First-principles data

Ag2MgP2S6 (C2/c)
functional: r2SCAN
hole density of states mass: 2.8 m_e
effective density of valence states at 300 K: 1.2e+20 per cm³
distance to the next valence band: 0.00 eV

BaCaRh₂In₄ (Amm2, No. 38)
functional: r2SCAN
electrons per atom (filled shells, Ba 5p): 5.9
band centre from the Fermi level (filled shells, Ba 5p): -13.42 eV
electrons per atom (filled shells, Rh 4d): 8.6
band centre from the Fermi level (filled shells, Rh 4d): -1.98 eV
electrons per atom (filled shells, In 5s): 1.2
band centre from the Fermi level (filled shells, In 5s): -5.66 eV

Na3CoO3 (P-1)
functional: r²SCAN+U shifted to the HSE06 gap
refractive index at 589 nm (at 35° from a): 1.68
refractive index at 589 nm (at 55° from a): 1.84
refractive index at 589 nm (at 30° from b): 1.91

Ba8IrZn2 (C2/m)
functional: r²SCAN+rVV10
bulk modulus: 11 GPa